Calculated properties

formula; symmetry; case; method; remark; result
the reaction Pt(cyclo[CCHCHCHCH])(CH3)3* → Pt(CH3)3* + cyclo[CCHCHCHCH]* on Pt(111); -; -; r²SCAN+rVV10//rev-vdW-DF2; "the same calculation in rev-vdW-DF2 missed its lab check; an adsorbate's ring lies on the surface, and has nearly left its metal; a pose with a barely broken bond is lower; the saddle has no imaginary mode on a rigid slab"; activation barrier relative to the adsorbed reactant 0.39 eV
bond scission in RuCl₂(CO)₃* to give RuCl₂(CO)₂* and CO* on Ru(0001) with a pre-existing CH₃ adlayer of density 3.9 nm⁻²; -; simulation cell of 1.02 nm² in the surface plane; harmonic transition-state theory on rev-vdW-DF2; "this method missed its lab check on clean surfaces' barriers; may be too fast, as any rise to the separated fragments isn't counted"; log10 of the unblocked reaction probability per gas-surface encounter at 300 °C (no blocking by the layer) 0.0
thermal Ir ALD recipe on Ir(100) with an Ir(HFAC)(CO)₂ dose, then a dose of O₃, then one of H₂; -; doses: 10 Pa for 2 s then 100 Pa for 10 s then 100 Pa for 10 s, with 5 s purges, hfac: hexafluoroacetylacetonate; a mean-field microkinetic model on optB88-vdW//rev-vdW-DF2 (worse than guessing on published processes); "this model missed its lab check; the model has no sink for the precursor's carbon, so any that stays limits growth"; minimum temperature of the ALD window, scanned from 50 to 400 °C 100 °C
amorphous In-Zn oxide (In:Zn = 1:5); -; "Zn atom (with a share of the trapped electrons; neighbours O at 1.94, 1.98 and 1.99 Å; nearest metal In at 2.72 Å; 2.77 Å from the defect) at interstitial H (charge -1; as a hydroxyl; nearest metals Zn at 2.4 Å, Zn at 2.4 Å, Zn at 2.6 Å, Zn at 2.8 Å and In at 2.9 Å)"; HSE06 on r²SCAN geometries; "such values missed their lab check; a learned potential made the glass; it may ionize in a larger cell; metals trap two of the electrons, and in HSE06 such forms are almost never as stable as charge +1"; "⁶⁷Zn C_Q -12.5 MHz; asymmetry parameter η of the electric field gradient tensor 0.69"
wurtzite GaN; P6₃mc; Cd–vacancy defect pair (Cd(Ga)–Va(Ga)), net magnetization 2 μB (q = -2), 1 μB (q = -3); DD-r²SCAN; the pair isn't bound at some charges; "mass-weighted lattice relaxation ΔQ between the -2 and -3 charge states 1.71 amu^½ Å; maximum ionic displacement between the -2 and -3 charge states 0.10 Å"
interstitial H near the HfSiO₄/Si(001) interface; -; 0.2 Å into the amorphous HfSiO4 from interface 2, the lower (001) face of Si against HfSiO4, bonded to 2 Si at charge +1, bonded to 1 Si at charge -1; DFT-HSE06; "one site in one model; this method missed its lab check; includes rebonding"; "vertical charge transition level above the Si VBM (charge 0 → +1) -0.12 eV; E_relax after vertical transition (0 → +1) 0.59 eV; 1D configuration coordinate offset ΔQ, charge states +1/0 6.1 amu^½ Å"
F-terminated Ge(110) (one F per surface Ge atom); -; etch step (*Ge)(*GeF)2GeF + HCl(g) → (*Ge)(*GeF)GeClF + *GeHF (HCl breaking the Ge-Ge chain bond), periodic slab with a lateral area of 1.36 nm²; transition-state theory on r²SCAN+rVV10; this method missed its lab check on barriers; "log10 of the elementary-step rate per free surface site in s⁻¹ from the gas at p = 1 Torr and T = 25 °C -20.1; log10 of the elementary-step rate per free surface site in s⁻¹ from the gas at p = 1 Torr and T = 250 °C -10.4; log10 of the elementary-step rate per free surface site in s⁻¹ from the gas at p = 1 Torr and T = 600 °C -5.0; log10 of the rate constant in s⁻¹ for reaction from the adsorbed state at 25 °C -15.8; log10 of the rate constant in s⁻¹ for reaction from the adsorbed state at 250 °C -3.8; log10 of the rate constant in s⁻¹ for reaction from the adsorbed state at 600 °C 2.6"
2H-AlN; -; Al-site Pd, charge 0, spin 3/2, about C3v symmetry, nucleus: Al with 4 N at 1.86 to 1.90 Å, 3.14 Å from the atom with the most spin, mean of 6 alike; PBEsol on HSE06 geometries; the isotropic part lacks core polarization; "a_iso(²⁷Al) 0.60 MHz; b(²⁷Al) = (A∥ − A_iso)/2 0.49 MHz"
[Cd(C₂H₇NO)(H₂O)₄]²⁺ + H₂O ⇌ [Cd(C₂H₇NO)(OH)(H₂O)₄]⁺ + H⁺ (aq); -; ligand, in any protonation state: ethanolamine; ωB97M-V/SMD//B3LYP-D4 with 12 explicit outer waters plus a DLPNO-CCSD(T) correction found without them; "the same calculation in ωB97M-V/SMD missed its lab check; the method's mean absolute error on like measurements is 1.9 log units"; acid dissociation exponent at 25 °C 10.8
baddeleyite-type HfO₂; -; F–Zr defect pair (F(O)–Zr(Hf)), lowest-energy structure taken separately for each charge; DD-r²SCAN; "its two charges lie on unlike sites or axes; not checked against measurements"; "transition level ε(+/0) measured from the VBM 5.69 eV; pressure coefficient of ε(+1/0) − EV 23 meV/GPa; pressure coefficient of the depth of the (+1/0) charge transition level below the conduction band edge -16 meV/GPa"
monoclinic ZrO₂; -; F–Ga defect pair (F(O)–Ga(Zr)), charge -1, spin 1/2, on the O site with 3 Zr at a mean 2.09 Å, about C1 symmetry, nucleus: O with 3 Zr at 2.08 to 2.18 Å, 2.48 Å from the atom with the most spin; r²SCAN on HSE06 geometries; "this charge is never the stable one; in a test radical the isotropic part was over 25% off the all-electron value"; "isotropic ¹⁷O hyperfine constant A_iso -38.2 MHz; anisotropic ¹⁷O hyperfine coupling constant b (A∥ = a + 2b) -2.98 MHz"
amorphous In-Ga-Zn oxide (In:Ga:Zn = 2:3:1); -; "O atom (bonded to 2 In and 1 Ga; to 1 In and 2 Ga without the defect; 3.99 Å from the defect) at an O vacancy (charge +2; the missing O was bonded to 2 In, 1 Ga and 1 Zn; nearest metals In at 2.1 Å, Ga at 2.2 Å, In at 2.3 Å, Zn at 2.6 Å and In at 3.2 Å)"; DFT-r2SCAN; "such values missed their lab check; a learned potential made the glass"; "¹⁷O QCC (C_Q) 6.21 MHz; asymmetry parameter η of the electric field gradient tensor 0.42"
(001)-oriented SrTiO₃/CaTiO₃ perovskite superlattice; -; period of 1 and 3 cation planes, no applied stress, Pmc21, pseudocubic lattice vectors with a ≤ b; DFT (LDA); "the same calculation in r2SCAN+rVV10 missed its lab check; the cell is polar, so this may be a frozen ferroelectric's response; omits the quantum motion that keeps real SrTiO3 non-polar"; "frequency of the a-polarised soft phonon 60 1/cm; soft phonon frequency for polarization along b 60 1/cm; frequency of the soft mode polarized along c 105 1/cm; soft-mode dielectric strength normalised to the sum over all polar phonons (E ∥ a) 0.42; soft-mode fraction of the ionic dielectric constant along b 0.42; soft-mode fraction of the ionic dielectric constant along c 0.67"
amorphous In-Zn-O with In:Zn = 1:1; -; "O atom (bonded to 3 In and 1 Zn; 3.93 Å from the defect) at interstitial H (charge +1; as a hydroxyl; nearest metals In at 2.6 Å, In at 2.7 Å, In at 2.7 Å, In at 2.8 Å and In at 2.9 Å)"; HSE06 on r²SCAN geometries; "such values missed their lab check; a learned potential made the glass"; ¹⁷O QCC (C_Q) -2.47 MHz
clean InP(110) surface; -; "etch step *In + *PH2 + HBr(g) → *In-Br + PH3(g) (HBr turning PH2 into PH3; once the site has reacted with 2 HBr), lateral cell area of 1.47 nm²"; ωB97M-V//r²SCAN+rVV10; "not checked against measurements; a better way to the gas may need less; a lower path may exist; the reference surface relaxed to a lower form"; effective barrier including desorption, defined as the largest rise from any state to a later state 1.22 eV
O vacancy with added 2 F near the interface of SiO2 on the polar faces of 4H-SiC; -; 0.7 Å into the a-SiO₂ from interface 2, (0001̄) C face of 4H-SiC in contact with SiO₂; HISS; "one site in one model; its depth differs with its charge; not checked against measurements"; "passivation energy gain relative to 2 free F atoms (positive = bound), for charge -1 both with and without the added atoms 10.15 eV; binding energy (positive if bound) relative to 2 free F atoms (Fermi level at the CBM of 4H-SiC) 10.12 eV"